DFT results

Task: estimate the r2SCAN meta-GGA result for TiNbMoCo [F-43m, No. 216].
Answer: reflectance (450 nm) 63 %, reflectance (550 nm) 65 %, reflectance (633 nm) 60 % and reflectance (650 nm) 59 %

Task: estimate the r2SCAN meta-GGA result for SrMgPt2Zn2 [P-3m1, No. 164].
Answer: reflectance (450 nm) 52 %, reflectance (550 nm) 63 %, reflectance (633 nm) 57 % and reflectance (650 nm) 59 %

Task: estimate the r2SCAN+rVV10 result for C15H11ClN2O3 [P-1, No. 2].
Answer: energy above hull 369 meV/atom, cohesive energy 5.12 eV/atom and density 1.50 g/cm³

Q: What does r2SCAN meta-GGA give for MoFeNiIr [I-4m2, No. 119]?
A: The site moments (Mo) is -0.28 μB, the site moments (Fe) is 2.86 μB, the site moments (Ni) is 0.19 μB and the site moments (Ir) is 0.11 μB.

Q: What does r2SCAN meta-GGA give for Mg(BF4)F [C2/c]?
A: The mean electron mass is 0.62 electron masses.

Task: estimate the r2SCAN with spin–orbit coupling result for Cs3Ge2Br5Cl2 [I4/mmm, No. 139].
Answer: valence spin splitting 0.00 meV, valence spin splitting coefficient α 0.00 eV Å, conduction spin splitting 0.00 meV and conduction spin splitting coefficient α 0.00 eV Å

Q: What does r2SCAN meta-GGA give for Rh2PtIn [I4/mmm, No. 139]?
A: The states at the Fermi level is 0.96 per eV per atom.

Task: estimate the r2SCAN meta-GGA result for Ti2Nb8Mo [C2/m, No. 12].
Answer: field gradient Vzz (Ti) -0.47 ×10²¹ V/m², field gradient's asymmetry (Ti) 0.32, quadrupole coupling size (Ti) 2.81 MHz, highest NQR line (Ti) 0.596 MHz, field gradient Vzz (Mo) 2.28 ×10²¹ V/m² and field gradient's asymmetry (Mo) 0.73

Q: What does HSE06 hybrid DFT give for Mg4MnTe4S [I-4, No. 82]?
A: The calculated band gap is 3.22 eV.

Task: estimate the HSE06 hybrid DFT result for fluoborite (Mg3(BO3)F3).
Answer: calculated band gap 7.59 eV

Task: estimate the r2SCAN+U result for Gd2Cu(SeO3)4 [P21/c, No. 14].
Answer: Curie Weiss temperature 0.18 K

Q: What does r2SCAN meta-GGA give for Y3NiRh [P21/m, No. 11]?
A: The interband ε2 (3 eV) is 13 and the interband ε2 (5 eV) is 5.2.

Q: What does r2SCAN meta-GGA give for Sc2MnGe2 [P4/mbm]?
A: The colour CIELAB (L*) is 71, the colour CIELAB (a*) is 0.00, the colour CIELAB (b*) is 0.00 and the colour CIELAB (C*) is 0.00.

Q: What does r2SCAN+U+rVV10 give for NaFe2(SO3)2(OH)·H2O [P-1]?
A: The elastic constant (C45) is 0.0 GPa, the elastic constant (C46) is 0.9 GPa and the elastic constant (C56) is -6.8 GPa.

Q: What does r2SCAN meta-GGA give for SrCoAgP [P4/nmm]?
A: The states at the Fermi level is 0.44 per eV per atom.

Task: estimate the r2SCAN meta-GGA result for beta-Ba3Ge4 [P42/mnm].
Answer: calculated least direct gap 0.16 eV